Computed values

Calculations on Cs2NaSb2Sc in Ibam with r2SCAN+rVV10 yield a shear modulus of 8.9 GPa, a Young's modulus of 23.4 GPa, a Poisson ratio of 0.31, a density of 4.13 g/cm³, a hydrostatic bulk modulus of 20.2 GPa and a universal anisotropy index of 1.7.
Calculations on C20H32Cl2CuN4O12 in P-1 with HSE06 yield a calculated band gap of 2.66 eV.
With r2SCAN+rVV10, we obtain for C9H3F5O2 in P-1 a mean Bader basin volume (C) of 8.3 Å³, a mean Bader basin volume (H) of 4.0 Å³, a mean Bader basin volume (O) of 16.1 Å³ and a mean Bader basin volume (F) of 14.8 Å³.
Calculations on Pd4Cu3Bi in P4/mmm with r²SCAN yield a nearest neighbours (Pd–Cu) of 2.61 Å and a nearest neighbours (Pd–Bi) of 2.81 Å.
With r²SCAN, we obtain for AuIn3Sr2 in Cm (remark: metallic, and in good metals electrons carry most of the heat) an electronic thermal conductivity by Wiedemann Franz at 300 K of 16 W/(m K), a bulk over shear modulus of 1.86, a longitudinal sound speed of 3.36 km/s, a transverse sound speed of 1.88 km/s, a mean sound speed of 2.09 km/s, a Debye temperature of 205 K and a minimum lattice thermal conductivity of 0.43 W/(m K).
With r²SCAN, we obtain for the Mössbauer hyperfine parameters of 119Sn in Au6Ce3Sn5 in Pmmn a mean isomer shift against CaSnO3 or SnO2 of 1.90 mm/s.
With r²SCAN, we obtain for BiGa3In in C2/m a formation energy of 0.10 eV per atom.
Calculations on Mg4Au5Sb in P4/mmm with r²SCAN yield a formation energy of -0.45 eV per atom.
With HSE06, we obtain for MnN4PZn2 in I-42m a calculated band gap of 1.05 eV.
Calculations on Sr8Rh3TiO16 in I-42m with r²SCAN yield a nearest neighbours (Ti–O) of 1.92 Å, a nearest neighbours (Rh–O) of 1.96 Å and a nearest neighbours (Sr–O) of 2.46 Å.
With r²SCAN, we obtain for V3Mo2B6 in Cmmm an absorption of a small sphere in water (400 to 700 nm) of 14 μm²/μm³ and an absorption of a small sphere in water (700 to 1350 nm) of 5.0 μm²/μm³.
Calculations on Mo2RuSe4 in P-1 with r2SCAN shifted to the HSE06 gap yield a calculated onset above band gap of 0.01 eV, an onset of direct absorption at 10 per μm of 1.48 eV, a direct absorption at 589 nm of 24 per μm and an efficiency of an ideal solar cell 0.5 μm thick by direct absorption of 31.8 %.
With r²SCAN, we obtain for Pt4B in P4/nmm a mean Bader charge (Pt) of -0.10 e and a mean Bader charge (B) of 0.42 e.
Calculations on C7H6N2O5 in Cc with r²SCAN yield a r2SCAN gap without the coupling of 2.74 eV.
Calculations on C2O6PuTl in C2/c with r2SCAN shifted to the HSE06 gap yield a refractive index at 589 nm (at 18° from c) of 1.72, a refractive index at 589 nm (along b) of 1.80 and a refractive index at 589 nm (at 39° from a) of 1.84.
Calculations on AlAuTb in Pnma with r²SCAN yield a resistivity times mean free path along worst axis of 31.5 ×10⁻¹⁶ Ω m².
Calculations on As2PaRb in R-3m with r2SCAN+rVV10 yield a distance to the next valence band of 0.16 eV.
Calculations on LiAg2PS4 in I-4 with r2SCAN + spin-orbit coupling yield a r2SCAN gap with the coupling of 2.11 eV.
Calculations on H2O4RaSn2 in P21/m with HSE06 yield a calculated least direct gap of 3.00 eV, a calculated band gap with spin-orbit coupling of 2.74 eV and a calculated least direct gap with spin-orbit coupling of 2.99 eV.
Calculations on AgMnIn4S8 in R3m with HSE06 yield a calculated band gap of 0.00 eV.
With r²SCAN, we obtain for Ta11Nb5 in Pm a states at the Fermi level of 1.29 per eV per atom.
With r²SCAN, we obtain for ScSi5V5 in C2/m a volume of 13.6 Å³ per atom.
With r2SCAN+rVV10, we obtain for Ca2LaBi5 in I4/mmm a mean Bader charge (Ca) of 1.36 e, a mean Bader charge (La) of 1.45 e and a mean Bader charge (Bi) of -0.83 e.
Calculations on In2Nb2S6Ta in R32 with r2SCAN+rVV10 yield a wavelength (dip in reflectance) of 600 nm and a reflectance (dip in reflectance) of 31 %.